V (10-11) surface [No. 229], 10.2 Å film by HSE (remark: doubtful: it includes the strain energy of another functional's geometry) → surface energy 2.6 J/m² [measured: V (bcc, Im-3m): mean surface energy = 2.5 J/m²]
O₉Pb₃Sn₂Ti [No. 156], neutral Pb vacancy (site 1 of 3), 30-atom cell, from the pure elements by HSE (remark: doubtful: it includes the strain energy of another functional's geometry) → defect formation energy 6.1 eV
Hf₂Ni₂Si₆TiW [No. 8] by r²SCAN → density 8.194 g/cm³, mean distance to the nearest neighbour 2.490 Å, lattice constant a 7.372 Å, lattice constant b 7.247 Å, lattice constant c 6.885 Å, β of the conventional cell 105.5 °
IrNi6Ag [P4/mmm] by r²SCAN → density of states within about 0.4 eV of the Fermi level 1.019 states/eV per atom, spin polarisation near the Fermi level -56.50 %, largest spin moment on one atom 0.948 μB
Al₄GaZn₃ [No. 166] by GGA-PBEsol → density of states within about 0.4 eV of the Fermi level 0.331 states/eV per atom, highest zone-centre vibration of the computed cell 307.2 cm⁻¹
TiO [P-62m], Pb substituting for Ti (3-fold site), 1 in 18 by N12 (remark: doubtful: it includes the strain energy of another functional's geometry) → substitution energy 4.8 eV
AsC₂SnTa₄ (11-20) surface [No. 187], 4.9 Å film by HSE → work function 3.9 eV
Al₄AsGaSb₄ (11-20) surface [No. 160], 8.6 Å film by vdW-DF-cx → ionization potential 5.0 eV